{"formula": "Pd3CuGa2", "sg": "C2/c", "case": "Au substituting for Cu, 1 in 4", "xc": "r²SCAN+SOC", "N(E) within ~0.4 eV of EF [states/eV per atom]": 0.251}
{"formula": "Ti2NbRh3", "sg": "P4/mmm", "xc": "r²SCAN", "N(E) within ~0.4 eV of EF [states/eV per atom]": 0.912}
{"formula": "Sn5Te6", "sg": "C2/m", "case": "Sb(Sn) (site 1 of 3), on 1 of 15 sublattice sites", "xc": "r²SCAN+rVV10", "N(E) within ~0.4 eV of EF [states/eV per atom]": 0.405}
{"formula": "Ca2Cu3ZnGa4", "sg": "P-4m2", "case": "Ge substituting for Ga (site 3 of 3), 1 in 16", "xc": "HSE06", "remark": "doubtful: the cells may differ in a second way, such as a distortion that only some of them made, so their differences needn't come from the stated change", "N(E) within ~0.4 eV of EF [states/eV per atom]": 0.324}
{"formula": "SrPd4In", "sg": "F-43m", "xc": "BLYP", "N(E) within ~0.4 eV of EF [states/eV per atom]": 0.440}
{"formula": "Ir2Zn2B", "sg": "P4/mbm", "xc": "PBEsol", "N(E) within ~0.4 eV of EF [states/eV per atom]": 0.328}
{"formula": "LuCu2Si2", "sg": "I4/mmm", "case": "neutral Cu-on-Si antisite, 25-atom cell", "xc": "r²SCAN+D3(BJ)-ATM", "N(E) within ~0.4 eV of EF [states/eV per atom]": 0.267}
{"formula": "WPd12In3", "sg": "P4/mmm", "case": "neutral In(Pd) (site 1 of 5), 32-atom simulation cell", "xc": "rev-vdW-DF2", "N(E) within ~0.4 eV of EF [states/eV per atom]": 0.549}
{"formula": "HfRhPdSn", "sg": "F-43m", "case": "neutral Sn(Rh), 32-atom simulation cell", "xc": "HSE06", "N(E) within ~0.4 eV of EF [states/eV per atom]": 0.354}
{"formula": "SrRuIrSi2", "sg": "I-4m2", "case": "Mo(Ru), on 1 of 5 sublattice sites", "xc": "LDA", "N(E) within ~0.4 eV of EF [states/eV per atom]": 0.441}
{"formula": "Ba2Pt6BSb", "sg": "R-3m", "xc": "r²SCAN+SOC", "N(E) within ~0.4 eV of EF [states/eV per atom]": 0.425}
{"formula": "CoPt4", "sg": "I4/mmm", "xc": "PBEsol", "N(E) within ~0.4 eV of EF [states/eV per atom]": 1.272, "electron spin polarization in an energy window around EF [%]": -15.97, "largest local magnetic moment (spin contribution) [Bohr magnetons]": 1.964}
{"formula": "TaNb2WCo8", "sg": "P3m1", "xc": "PBEsol", "N(E) within ~0.4 eV of EF [states/eV per atom]": 1.481}
{"formula": "Ti2PBi", "sg": "P6_3/mmc", "xc": "HSE06", "N(E) within ~0.4 eV of EF [states/eV per atom]": 0.351}
{"formula": "NbMo2Se2Te4", "sg": "P3m1", "case": "Sb substituting for Te (site 3 of 4), 1 in 16", "xc": "HSE06", "remark": "doubtful: the cells may differ in a second way, such as a distortion that only some of them made, so their differences needn't come from the stated change", "N(E) within ~0.4 eV of EF [states/eV per atom]": 0.408}
{"formula": "UAl3", "sg": "Pm-3m", "case": "In substituting for Al, 1 in 24", "xc": "PBEsol", "remark": "not the ground state", "N(E) within ~0.4 eV of EF [states/eV per atom]": 1.587, "electron spin polarization in an energy window around EF [%]": 46.78, "net spin magnetisation per cell [Bohr magnetons]": 17.8, "largest local magnetic moment (spin contribution) [Bohr magnetons]": 1.763}
{"formula": "beta-MoB2", "sg": "R-3m", "case": "Zn substituting for Mo, 1 in 8", "xc": "LDA", "N(E) within ~0.4 eV of EF [states/eV per atom]": 0.243}
{"formula": "CuGePSe", "sg": "R3m", "case": "As(Se), on 1 of 13 sublattice sites", "xc": "vdW-DF3-opt2", "N(E) within ~0.4 eV of EF [states/eV per atom]": 0.230}
{"formula": "BaPd5Au7", "sg": "C2", "case": "neutral V(Au) (next to 7 Au, 1 Ba and 6 Pd), 26-atom simulation cell", "xc": "HISS", "N(E) within ~0.4 eV of EF [states/eV per atom]": 0.289}
{"formula": "Ta3Mo5", "sg": "P4/mmm", "case": "neutral V(Ta) (site 2 of 2), 32-atom simulation cell", "xc": "HSE06", "N(E) within ~0.4 eV of EF [states/eV per atom]": 0.560}
{"formula": "SrPd4Ag", "sg": "F-43m", "case": "Cd substituting for Ag, 25% Cd", "xc": "OFR2", "N(E) within ~0.4 eV of EF [states/eV per atom]": 0.618}
{"formula": "CoAl6Si2", "sg": "P31m", "case": "Ni substituting for Si, 1 in 12", "xc": "r²SCAN", "N(E) within ~0.4 eV of EF [states/eV per atom]": 0.253}
{"formula": "As2Te5", "sg": "C2/m", "case": "neutral V(Te) (2-fold site), 35-atom simulation cell", "xc": "HSE06+D3(BJ)", "N(E) within ~0.4 eV of EF [states/eV per atom]": 0.204}
{"formula": "Pt4Au5", "sg": "I4/mmm", "case": "neutral H(i), 27-atom simulation cell", "xc": "r²SCAN+rVV10+SOC", "N(E) within ~0.4 eV of EF [states/eV per atom]": 0.606}